Q: What does GW (G0W0@PBE) give for ruthenium monosilicide (RuSi) in P2_13 (constrained to the FeSi lattice) (remark: doubtful: the step to a band edge, which was taken from another method's bands, may not hold here)?
A: The theoretical VBM–CBM gap is 0.21 eV.